PBEsol predicts that polar orthorhombic HfO₂ (space group 29) with cation-site Ba at 3.12% and compensating O vacancies on 1.56% of the O sublattice ((111) film, in-plane biaxial strain -3%, a single quasi-random Hf₃₁BaO₆₃ configuration) (remark: not checked against measurements) has a unit-cell parameter a of 5.181 angstrom, a lattice constant b of 4.968 angstrom and a unit-cell dimension along the c axis of 5.015 angstrom.